First-principles data

We ran transition-state theory on r2SCAN+rVV10 on an isolated Ru adatom on Cu(111) with 25% Pt in the top layer (remark: not checked against measurements; the added element's arrangement is assumed) and found that its k_hop per path along the easiest direction (T = 25 °C) is 1e+10 s⁻¹, its k_hop per path along the easiest direction (T = 100 °C) is 2.9e+10 s⁻¹ and its k_hop per path along the easiest direction (T = 250 °C) is 9.9e+10 s⁻¹.